Calculated properties

compound  symmetry  system  theory  remark  result
rutile titanium dioxide  No. 136  Pt on the Ti site (Pt_{Ti}), charge +1, spin 1/2, about C1 symmetry, nucleus: O with 3 Ti at 1.92 to 2.05 Å, 2.77 Å from the atom with the most spin  DD-PBE0 on HSE06 geometries  the sign means little, as η is near 1  ¹⁷O quadrupolar coupling constant C_Q 1.28 MHz
m-hafnia  -  Mg on the Hf site neighboring Zr on the Hf site (Mg_{Hf}–Zr_{Hf}), charge -1, spin 1/2, about C1 symmetry, nucleus: O with 3 Hf at 2.04 to 2.18 Å, 2.71 Å from the atom with the most spin  r²SCAN on HSE06 geometries  this charge is never the stable one; the sign means little, as η is near 1  ¹⁷O quadrupolar coupling constant C_Q 1.25 MHz
MgO  Fm-3m  B on Mg's site next to N on O's site, charge -1, spin 1/2, about Cs symmetry, nucleus: O with 1 B at 1.50 Å and 5 Mg at 2.10 to 2.35 Å, 1.5 Å from the atom with the most spin  r²SCAN on HSE06 geometries  this charge is never the stable one  ¹⁷O quadrupolar coupling constant C_Q -3.85 MHz; integrated spin magnetization in the atom's Voronoi volume 0.055 electrons
α-aluminum oxide  No. 167  Ag on the Al site (Ag_{Al}), charge -1, spin 1/2, about C1 symmetry, nucleus: O with 3 Al at 1.81 to 1.95 Å and 1 Ag at 2.02 Å, 2.02 Å from the atom with the most spin  PBEsol on HSE06 geometries  the sign means little, as η is near 1  ¹⁷O quadrupolar coupling constant C_Q 2.58 MHz
hexagonal lanthana  -  Sb on the La site (Sb_{La}), charge -1, spin 1/2, about Cs symmetry, nucleus: O with 5 La at 2.43 to 2.82 Å, 2.8 Å from the atom with the most spin  PBEsol on HSE06 geometries  this charge is never the stable one; the sign means little, as η is near 1  ¹⁷O quadrupolar coupling constant C_Q 0.24 MHz
monoclinic ZrO2  P21/c  Co on Zr's site, charge +1, spin 2, about C1 symmetry, nucleus: O with 1 Co at 2.19 Å and 2 Zr at 2.25 to 2.28 Å, 2.19 Å from the atom with the most spin  r²SCAN on HSE06 geometries  a lower, rearranged state exists; the ground state is unsure  ¹⁷O quadrupolar coupling constant C_Q -13.6 MHz; integrated spin magnetization in the atom's Voronoi volume 0.916 electrons
rutile GeO2  P42/mnm  Mn on Ge's site, charge 0, spin 3/2, about D2h symmetry, nucleus: O with 3 Ge at 1.88 to 1.91 Å, 3.93 Å from the atom with the most spin, mean of 8 alike  r²SCAN on HSE06 geometries  -  ¹⁷O quadrupolar coupling constant C_Q 7.84 MHz; integrated spin magnetization in the atom's Voronoi volume 0.002 electrons
alpha-quartz silica  No. 154  Hf on the Si site neighboring Cu at an interstitial site (Hf_{Si}–Cu_{i}), charge +2, spin 1/2, about C1 symmetry, nucleus: O with 2 Si at 1.68 Å and 1 Cu at 1.92 Å, 1.92 Å from the atom with the most spin  r²SCAN on HSE06 geometries  -  ¹⁷O quadrupolar coupling constant C_Q 5.26 MHz; integrated spin magnetization in the atom's Voronoi volume 0.060 electrons
wurtzite ZnO  P63mc  Cu on Zn's site next to Na on Zn's site, charge -1, spin 1/2, about Cs symmetry, nucleus: O with 1 Cu at 1.86 Å, 2 Zn at 1.92 Å and 1 Na at 2.22 Å, 1.86 Å from the atom with the most spin  r²SCAN on HSE06 geometries  -  ¹⁷O quadrupolar coupling constant C_Q 4.10 MHz; integrated spin magnetization in the atom's Voronoi volume 0.141 electrons
HfZrO4  Pc  Pt on Hf's site, polar orthorhombic phase, Hf and Zr in alternate (001) planes, charge +1, spin 1/2, about C1 symmetry, nucleus: O with 2 Hf at 2.01 to 2.18 Å and 1 Zr at 2.16 Å, 2.76 Å from the atom with the most spin  r²SCAN on HSE06 geometries  -  ¹⁷O quadrupolar coupling constant C_Q 1.42 MHz; integrated spin magnetization in the atom's Voronoi volume 0.017 electrons
hafnon (hafnium silicate)  -  Cu on the Hf site (Cu_{Hf}), charge -2, spin 1/2, about C2v symmetry, nucleus: O with 1 Si at 1.61 Å, 1 Cu at 2.11 Å and 1 Hf at 2.17 Å, 2.11 Å from the atom with the most spin, mean of 2 alike  PBEsol on HSE06 geometries  the sign means little, as η is near 1  ¹⁷O quadrupolar coupling constant C_Q 3.22 MHz
zinc-blende gallium phosphide  -  O on the P site neighboring Si on the Ga site (O_{P}–Si_{Ga}), charge -1, spin 1/2, about C1 symmetry, nucleus: O with 1 Si at 1.60 Å and 1 Ga at 1.94 Å, part of the defect, 2.87 Å from the atom with the most spin  PBEsol on HSE06 geometries  this charge is never the stable one  ¹⁷O quadrupolar coupling constant C_Q -5.67 MHz; integrated spin magnetization in the atom's Voronoi volume 0.028 electrons
tetragonal rutile tin dioxide  -  Ga on the Sn site neighboring N on the O site (Ga_{Sn}–N_{O}), charge -1, spin 1/2, about C2v symmetry, nucleus: O with 3 Sn at 2.04 to 2.09 Å, 2.71 Å from the atom with the most spin  r²SCAN on HSE06 geometries  -  ¹⁷O quadrupolar coupling constant C_Q 5.96 MHz; integrated spin magnetization in the atom's Voronoi volume 0.000 electrons
beta-Ga2O3  C2/m  Fe on Ga's site, charge -1, spin 2, on the Ga site with 6 O at a mean 2.00 Å, about Cs symmetry, nucleus: O with 3 Ga at 1.84 to 2.04 Å and 1 Fe at 2.10 Å, 2.1 Å from the atom with the most spin, mean of 3 alike  r²SCAN on HSE06 geometries  the sign means little, as η is near 1  ¹⁷O quadrupolar coupling constant C_Q 3.19 MHz